First-principles data

Na2ZnCuF6 (space group No. 38)
functional: optPBE-vdW
magnetic moment: 0.10 μB/atom